First-principles data

| crystal | space group | case | functional | result |
|---|---|---|---|---|
| Nb₇BaO₉ | P4/mmm, #123 | - | DFT (r2SCAN) | ρ(300 K) for 8 nm × 8 nm wire (r2SCAN, SOC-corrected where applicable) 47.3 uOhm cm; electron transport relaxation time τ_tr at 300 K (Drude model, r2SCAN, incl. any SOC correction) 15.8 fs; electrical resistivity due to phonon scattering at 77 K in the Ziman approximation, using r2SCAN with any correction for spin-orbit interaction 3.21 uOhm cm; ħω_p (r²SCAN) 2.96 eV; d ln ρ_e-ph/dT at T = 300 K (r2SCAN, SOC-corrected where applicable) 0.413 % per K; resistivity anisotropy ρ_max/ρ_min (r2SCAN, with any spin-orbit correction) 4.08 |
| AlTi₂C MAX phase | - | - | DFT (r2SCAN) | ρ(300 K) for 8 nm × 8 nm wire (r2SCAN, SOC-corrected where applicable) 16.8 uOhm cm; Drude scattering time τ at 300 K 28.1 fs; electrical resistivity due to phonon scattering at 77 K in the Ziman approximation, using r2SCAN with any correction for spin-orbit interaction 0.66 uOhm cm; ħω_p (r²SCAN) 3.95 eV; d ln ρ_e-ph/dT at T = 300 K (r2SCAN, SOC-corrected where applicable) 0.449 % per K; resistivity anisotropy ρ_max/ρ_min (r2SCAN, with any spin-orbit correction) 3.95 |
| Zn₄CaLi₈ | I4/mmm, #139 | - | DFT (r2SCAN) | ρ(300 K) for 8 nm × 8 nm wire (r2SCAN, SOC-corrected where applicable) 13.4 uOhm cm; electron transport relaxation time τ_tr at 300 K (Drude model, r2SCAN, incl. any SOC correction) 9.4 fs; electrical resistivity due to phonon scattering at 77 K in the Ziman approximation, using r2SCAN with any correction for spin-orbit interaction 2.28 uOhm cm; plasma frequency ω_p (r²SCAN, with any spin-orbit correction) 6.03 eV; d ln ρ_e-ph/dT at T = 300 K (r2SCAN, SOC-corrected where applicable) 0.370 % per K; resistivity anisotropy ρ_max/ρ_min (r2SCAN, with any spin-orbit correction) 2.84 |
| InZr₂C MAX phase | P6₃/mmc, #194 | - | DFT (r2SCAN) | ρ(300 K) for 8 nm × 8 nm wire (r2SCAN, SOC-corrected where applicable) 22.0 uOhm cm; electron transport relaxation time τ_tr at 300 K (Drude model, r2SCAN, incl. any SOC correction) 21.3 fs; electrical resistivity due to phonon scattering at 77 K in the Ziman approximation, using r2SCAN with any correction for spin-orbit interaction 2.12 uOhm cm; plasma frequency ω_p (r²SCAN, with any spin-orbit correction) 3.84 eV; d ln ρ_e-ph/dT at T = 300 K (r2SCAN, SOC-corrected where applicable) 0.392 % per K; resistivity anisotropy ρ_max/ρ_min 5.57 |
| CaZr4N5 | I4/m | - | DFT (r2SCAN) | ρ(300 K) for 8 nm × 8 nm wire (r2SCAN, SOC-corrected where applicable) 26.6 uOhm cm; electron transport relaxation time τ_tr at 300 K (Drude model, r2SCAN, incl. any SOC correction) 6.3 fs; electrical resistivity due to phonon scattering at 77 K in the Ziman approximation, using r2SCAN with any correction for spin-orbit interaction 1.87 uOhm cm; plasma frequency ω_p (r²SCAN, with any spin-orbit correction) 5.88 eV; phonon-limited TCR at 300 K 0.439 % per K; resistivity anisotropy ρ_max/ρ_min (r2SCAN, with any spin-orbit correction) 1.33 |
| InV₂C | P6₃/mmc, #194 | - | DFT (r2SCAN) | ρ(300 K) for 8 nm × 8 nm wire (r2SCAN, SOC-corrected where applicable) 35.6 uOhm cm; electron transport relaxation time τ_tr at 300 K (Drude model, r2SCAN, incl. any SOC correction) 13.6 fs; electrical resistivity due to phonon scattering at 77 K in the Ziman approximation, using r2SCAN with any correction for spin-orbit interaction 2.23 uOhm cm; ħω_p (r²SCAN) 3.68 eV; d ln ρ_e-ph/dT at T = 300 K (r2SCAN, SOC-corrected where applicable) 0.427 % per K; resistivity anisotropy ρ_max/ρ_min (r2SCAN, with any spin-orbit correction) 1.53 |
| CoVB₃ | Cmcm, #63 | - | DFT (r2SCAN) | ρ(300 K) for 8 nm × 8 nm wire (r2SCAN, SOC-corrected where applicable) 25.6 uOhm cm; electron transport relaxation time τ_tr at 300 K (Drude model, r2SCAN, incl. any SOC correction) 23.9 fs; electrical resistivity due to phonon scattering at 77 K in the Ziman approximation, using r2SCAN with any correction for spin-orbit interaction 0.69 uOhm cm; plasma frequency ω_p (r²SCAN, with any spin-orbit correction) 3.62 eV; d ln ρ_e-ph/dT at T = 300 K (r2SCAN, SOC-corrected where applicable) 0.486 % per K; resistivity anisotropy ρ_max/ρ_min (r2SCAN, with any spin-orbit correction) 2.06 |
| Pd₆Sr₂As₅ | I4/mmm, #139 | - | DFT (r2SCAN) | ρ(300 K) for 8 nm × 8 nm wire (r2SCAN, SOC-corrected where applicable) 62.3 uOhm cm; electron transport relaxation time τ_tr at 300 K (Drude model, r2SCAN, incl. any SOC correction) 5.1 fs; electrical resistivity due to phonon scattering at 77 K in the Ziman approximation, using r2SCAN with any correction for spin-orbit interaction 11.16 uOhm cm; plasma frequency ω_p (r²SCAN, with any spin-orbit correction) 4.31 eV; d ln ρ_e-ph/dT at T = 300 K (r2SCAN, SOC-corrected where applicable) 0.343 % per K; resistivity anisotropy ρ_max/ρ_min (r2SCAN, with any spin-orbit correction) 1.12 |
| Ga₇CuSr₂ | P4̄m2, #115 | - | DFT (r2SCAN) | ρ(300 K) for 8 nm × 8 nm wire (r2SCAN, SOC-corrected where applicable) 40.2 uOhm cm; electron transport relaxation time τ_tr at 300 K (Drude model, r2SCAN, incl. any SOC correction) 6.7 fs; electrical resistivity due to phonon scattering at 77 K in the Ziman approximation, using r2SCAN with any correction for spin-orbit interaction 6.54 uOhm cm; plasma frequency ω_p (r²SCAN, with any spin-orbit correction) 4.76 eV; d ln ρ_e-ph/dT at T = 300 K (r2SCAN, SOC-corrected where applicable) 0.347 % per K; resistivity anisotropy ρ_max/ρ_min (r2SCAN, with any spin-orbit correction) 2.85 |
| Ti₄ScN₅ | Immm, #71 | - | DFT (r2SCAN) | ρ(300 K) for 8 nm × 8 nm wire (r2SCAN, SOC-corrected where applicable) 26.3 uOhm cm; electron transport relaxation time τ_tr at 300 K (Drude model, r2SCAN, incl. any SOC correction) 5.5 fs; electrical resistivity due to phonon scattering at 77 K in the Ziman approximation, using r2SCAN with any correction for spin-orbit interaction 1.96 uOhm cm; plasma frequency ω_p (r²SCAN, with any spin-orbit correction) 6.08 eV; phonon-limited TCR at 300 K 0.434 % per K; resistivity anisotropy ρ_max/ρ_min (r2SCAN, with any spin-orbit correction) 1.34 |
| Y₃GeS₂ | P3̄m1, #164 | - | DFT (r2SCAN) | ρ(300 K) for 8 nm × 8 nm wire (r2SCAN, SOC-corrected where applicable) 64.3 uOhm cm; electron transport relaxation time τ_tr at 300 K (Drude model, r2SCAN, incl. any SOC correction) 9.2 fs; electrical resistivity due to phonon scattering at 77 K in the Ziman approximation, using r2SCAN with any correction for spin-orbit interaction 5.42 uOhm cm; plasma frequency ω_p (r²SCAN, with any spin-orbit correction) 3.80 eV; d ln ρ_e-ph/dT at T = 300 K (r2SCAN, SOC-corrected where applicable) 0.367 % per K; resistivity anisotropy ρ_max/ρ_min 1.01 |
| GaCu₅Pd₂ | P4/mmm, #123 | spin-orbit: if heavy | DFT (r2SCAN) | ρ(300 K) for 8 nm × 8 nm wire (r2SCAN, SOC-corrected where applicable) 19.8 uOhm cm |
| Cu₂YKP₂ | P3̄m1, #164 | - | DFT (r2SCAN) | ρ(300 K) for 8 nm × 8 nm wire (r2SCAN, SOC-corrected where applicable) 77.3 uOhm cm; electron transport relaxation time τ_tr at 300 K (Drude model, r2SCAN, incl. any SOC correction) 20.3 fs; electrical resistivity due to phonon scattering at 77 K in the Ziman approximation, using r2SCAN with any correction for spin-orbit interaction 8.41 uOhm cm; plasma frequency ω_p (r²SCAN, with any spin-orbit correction) 1.92 eV; d ln ρ_e-ph/dT at T = 300 K (r2SCAN, SOC-corrected where applicable) 0.378 % per K; resistivity anisotropy ρ_max/ρ_min (r2SCAN, with any spin-orbit correction) 130.32 |
| rock-salt yttrium arsenide | - | - | DFT (r2SCAN) | ρ(300 K) for 8 nm × 8 nm wire (r2SCAN, SOC-corrected where applicable) 132.6 uOhm cm; electron transport relaxation time τ_tr at 300 K (Drude model, r2SCAN, incl. any SOC correction) 46.3 fs; electrical resistivity due to phonon scattering at 77 K in the Ziman approximation, using r2SCAN with any correction for spin-orbit interaction 4.54 uOhm cm; plasma frequency ω_p (r²SCAN, with any spin-orbit correction) 1.72 eV; d ln ρ_e-ph/dT at T = 300 K (r2SCAN, SOC-corrected where applicable) 0.371 % per K; resistivity anisotropy ρ_max/ρ_min (r2SCAN, with any spin-orbit correction) 1.00 |
| Ti₆C₂N | P4₂/mnm, #136 | - | DFT (r2SCAN) | ρ(300 K) for 8 nm × 8 nm wire (r2SCAN, SOC-corrected where applicable) 31.1 uOhm cm; electron transport relaxation time τ_tr at 300 K (Drude model, r2SCAN, incl. any SOC correction) 12.6 fs; electrical resistivity due to phonon scattering at 77 K in the Ziman approximation, using r2SCAN with any correction for spin-orbit interaction 1.98 uOhm cm; plasma frequency ω_p (r²SCAN, with any spin-orbit correction) 3.75 eV; d ln ρ_e-ph/dT at T = 300 K (r2SCAN, SOC-corrected where applicable) 0.439 % per K; resistivity anisotropy ρ_max/ρ_min 1.52 |
| L21 InPd₂Sc | - | - | DFT (r2SCAN) | ρ(300 K) for 8 nm × 8 nm wire (r2SCAN, SOC-corrected where applicable) 26.0 uOhm cm; electron transport relaxation time τ_tr at 300 K (Drude model, r2SCAN, incl. any SOC correction) 8.4 fs; electrical resistivity due to phonon scattering at 77 K in the Ziman approximation, using r2SCAN with any correction for spin-orbit interaction 3.58 uOhm cm; plasma frequency ω_p (r²SCAN, with any spin-orbit correction) 5.90 eV; d ln ρ_e-ph/dT at T = 300 K (r2SCAN, SOC-corrected where applicable) 0.344 % per K; resistivity anisotropy ρ_max/ρ_min (r2SCAN, with any spin-orbit correction) 1.00 |
| NbZr₃C₄ | Cmmm, #65 | spin-orbit: if heavy | DFT (r2SCAN) | ρ(300 K) for 8 nm × 8 nm wire (r2SCAN, SOC-corrected where applicable) 26.2 uOhm cm |
| B32 CdLi | - | - | DFT (r2SCAN) | ρ(300 K) for 8 nm × 8 nm wire (r2SCAN, SOC-corrected where applicable) 20.3 uOhm cm; electron transport relaxation time τ_tr at 300 K (Drude model, r2SCAN, incl. any SOC correction) 10.6 fs; electron-phonon resistivity at 77 K in the Ziman approximation 1.44 uOhm cm; plasma frequency ω_p (r²SCAN, with any spin-orbit correction) 7.47 eV; d ln ρ_e-ph/dT at T = 300 K (r2SCAN, SOC-corrected where applicable) 0.364 % per K; resistivity anisotropy ρ_max/ρ_min (r2SCAN, with any spin-orbit correction) 1.00 |
| Sc₄AsS₄ | I4/m, #87 | - | DFT (r2SCAN) | ρ(300 K) for 8 nm × 8 nm wire (r2SCAN, SOC-corrected where applicable) 57.9 uOhm cm; electron transport relaxation time τ_tr at 300 K (Drude model, r2SCAN, incl. any SOC correction) 15.6 fs; electrical resistivity due to phonon scattering at 77 K in the Ziman approximation, using r2SCAN with any correction for spin-orbit interaction 3.61 uOhm cm; ħω_p (r²SCAN) 2.92 eV; d ln ρ_e-ph/dT at T = 300 K (r2SCAN, SOC-corrected where applicable) 0.394 % per K; resistivity anisotropy ρ_max/ρ_min (r2SCAN, with any spin-orbit correction) 1.13 |
| PdNiGe | P4/nmm, #129 | - | DFT (r2SCAN) | ρ(300 K) for 8 nm × 8 nm wire (r2SCAN, SOC-corrected where applicable) 47.7 uOhm cm; electron transport relaxation time τ_tr at 300 K (Drude model, r2SCAN, incl. any SOC correction) 35.4 fs; electrical resistivity due to phonon scattering at 77 K in the Ziman approximation, using r2SCAN with any correction for spin-orbit interaction 2.13 uOhm cm; plasma frequency ω_p (r²SCAN, with any spin-orbit correction) 3.45 eV; d ln ρ_e-ph/dT at T = 300 K (r2SCAN, SOC-corrected where applicable) 0.354 % per K; resistivity anisotropy ρ_max/ρ_min (r2SCAN, with any spin-orbit correction) 1.07 |
| Ti₃N₂ | R3̄c, #167 | - | DFT (r2SCAN) | ρ(300 K) for 8 nm × 8 nm wire (r2SCAN, SOC-corrected where applicable) 50.1 uOhm cm; electron transport relaxation time τ_tr at 300 K (Drude model, r2SCAN, incl. any SOC correction) 12.6 fs; electron-phonon resistivity at 77 K in the Ziman approximation 2.95 uOhm cm; plasma frequency ω_p (r²SCAN, with any spin-orbit correction) 2.93 eV; d ln ρ_e-ph/dT at T = 300 K (r2SCAN, SOC-corrected where applicable) 0.443 % per K; resistivity anisotropy ρ_max/ρ_min (r2SCAN, with any spin-orbit correction) 1.47 |
| Rh₆ScGe₄ | P6̄m2, #187 | - | DFT (r2SCAN) | ρ(300 K) for 8 nm × 8 nm wire (r2SCAN, SOC-corrected where applicable) 48.5 uOhm cm; electron transport relaxation time τ_tr at 300 K (Drude model, r2SCAN, incl. any SOC correction) 13.8 fs; electrical resistivity due to phonon scattering at 77 K in the Ziman approximation, using r2SCAN with any correction for spin-orbit interaction 6.85 uOhm cm; plasma frequency ω_p (r²SCAN, with any spin-orbit correction) 2.98 eV; d ln ρ_e-ph/dT at T = 300 K (r2SCAN, SOC-corrected where applicable) 0.357 % per K; resistivity anisotropy ρ_max/ρ_min (r2SCAN, with any spin-orbit correction) 1.76 |
| NbV2B6 | P6/mmm | spin-orbit: if heavy | DFT (r2SCAN) | ρ(300 K) for 8 nm × 8 nm wire (r2SCAN, SOC-corrected where applicable) 18.6 uOhm cm |
| RhMg₂Sc₂ | I4/mmm, #139 | - | DFT (r2SCAN) | ρ(300 K) for 8 nm × 8 nm wire (r2SCAN, SOC-corrected where applicable) 24.5 uOhm cm; electron transport relaxation time τ_tr at 300 K (Drude model, r2SCAN, incl. any SOC correction) 17.5 fs; electrical resistivity due to phonon scattering at 77 K in the Ziman approximation, using r2SCAN with any correction for spin-orbit interaction 2.89 uOhm cm; plasma frequency ω_p (r²SCAN, with any spin-orbit correction) 3.85 eV; d ln ρ_e-ph/dT at T = 300 K (r2SCAN, SOC-corrected where applicable) 0.365 % per K; resistivity anisotropy ρ_max/ρ_min 2.53 |
| NiCaGe₂ | Cmcm, #63 | - | DFT (r2SCAN) | ρ(300 K) for 8 nm × 8 nm wire (r2SCAN, SOC-corrected where applicable) 28.0 uOhm cm; electron transport relaxation time τ_tr at 300 K (Drude model, r2SCAN, incl. any SOC correction) 9.4 fs; electrical resistivity due to phonon scattering at 77 K in the Ziman approximation, using r2SCAN with any correction for spin-orbit interaction 3.80 uOhm cm; plasma frequency ω_p (r²SCAN, with any spin-orbit correction) 4.88 eV; d ln ρ_e-ph/dT at T = 300 K (r2SCAN, SOC-corrected where applicable) 0.356 % per K; resistivity anisotropy ρ_max/ρ_min (r2SCAN, with any spin-orbit correction) 2.06 |
| CdY₂N | Cmcm, #63 | - | DFT (r2SCAN) | ρ(300 K) for 8 nm × 8 nm wire (r2SCAN, SOC-corrected where applicable) 30.8 uOhm cm; electron transport relaxation time τ_tr at 300 K (Drude model, r2SCAN, incl. any SOC correction) 12.4 fs; electrical resistivity due to phonon scattering at 77 K in the Ziman approximation, using r2SCAN with any correction for spin-orbit interaction 6.37 uOhm cm; plasma frequency ω_p (r²SCAN, with any spin-orbit correction) 2.85 eV; d ln ρ_e-ph/dT at T = 300 K (r2SCAN, SOC-corrected where applicable) 0.388 % per K; resistivity anisotropy ρ_max/ρ_min 8.94 |
| Rh₃ScGe₂ | P6₃/mmc, #194 | - | DFT (r2SCAN) | ρ(300 K) for 8 nm × 8 nm wire (r2SCAN, SOC-corrected where applicable) 16.9 uOhm cm; electron transport relaxation time τ_tr at 300 K (Drude model, r2SCAN, incl. any SOC correction) 16.2 fs; electrical resistivity due to phonon scattering at 77 K in the Ziman approximation, using r2SCAN with any correction for spin-orbit interaction 1.86 uOhm cm; ħω_p (r²SCAN) 5.10 eV; d ln ρ_e-ph/dT at T = 300 K (r2SCAN, SOC-corrected where applicable) 0.361 % per K; resistivity anisotropy ρ_max/ρ_min (r2SCAN, with any spin-orbit correction) 5.06 |
| Al₅Cu₅Sr₂ | Amm2, #38 | - | DFT (r2SCAN) | ρ(300 K) for 8 nm × 8 nm wire (r2SCAN, SOC-corrected where applicable) 48.9 uOhm cm; Drude scattering time τ at 300 K 13.66 fs; electrical resistivity due to phonon scattering at 77 K in the Ziman approximation, using r2SCAN with any correction for spin-orbit interaction 5.39 uOhm cm; ħω_p (r²SCAN) 3.30 eV; d ln ρ_e-ph/dT at T = 300 K (r2SCAN, SOC-corrected where applicable) 0.367 % per K; resistivity anisotropy ρ_max/ρ_min (r2SCAN, with any spin-orbit correction) 1.31 |
| Zn₃MgY₂ | P3̄m1, #164 | spin-orbit: if heavy | DFT (r2SCAN) | ρ(300 K) for 8 nm × 8 nm wire (r2SCAN, SOC-corrected where applicable) 48.3 uOhm cm |
| ZrScGe₄ | Amm2, #38 | - | DFT (r2SCAN) | ρ(300 K) for 8 nm × 8 nm wire (r2SCAN, SOC-corrected where applicable) 32.1 uOhm cm; electron transport relaxation time τ_tr at 300 K (Drude model, r2SCAN, incl. any SOC correction) 13.0 fs; electrical resistivity due to phonon scattering at 77 K in the Ziman approximation, using r2SCAN with any correction for spin-orbit interaction 2.78 uOhm cm; plasma frequency ω_p (r²SCAN, with any spin-orbit correction) 4.28 eV; d ln ρ_e-ph/dT at T = 300 K (r2SCAN, SOC-corrected where applicable) 0.370 % per K; resistivity anisotropy ρ_max/ρ_min 3.14 |
| Ti₄LiN₅ | C2/m, #12 | - | DFT (r2SCAN) | ρ(300 K) for 8 nm × 8 nm wire (r2SCAN, SOC-corrected where applicable) 47.9 uOhm cm; electron transport relaxation time τ_tr at 300 K (Drude model, r2SCAN, incl. any SOC correction) 8.1 fs; electrical resistivity due to phonon scattering at 77 K in the Ziman approximation, using r2SCAN with any correction for spin-orbit interaction 1.77 uOhm cm; plasma frequency ω_p (r²SCAN, with any spin-orbit correction) 4.36 eV; d ln ρ_e-ph/dT at T = 300 K (r2SCAN, SOC-corrected where applicable) 0.473 % per K; resistivity anisotropy ρ_max/ρ_min (r2SCAN, with any spin-orbit correction) 1.20 |
| CoSrSi | P4/nmm, #129 | - | DFT (r2SCAN) | ρ(300 K) for 8 nm × 8 nm wire (r2SCAN, SOC-corrected where applicable) 27.2 uOhm cm; electron transport relaxation time τ_tr at 300 K (Drude model, r2SCAN, incl. any SOC correction) 25.6 fs; electrical resistivity due to phonon scattering at 77 K in the Ziman approximation, using r2SCAN with any correction for spin-orbit interaction 2.43 uOhm cm; ħω_p (r²SCAN) 3.29 eV; d ln ρ_e-ph/dT at T = 300 K (r2SCAN, SOC-corrected where applicable) 0.381 % per K; resistivity anisotropy ρ_max/ρ_min (r2SCAN, with any spin-orbit correction) 1.32 |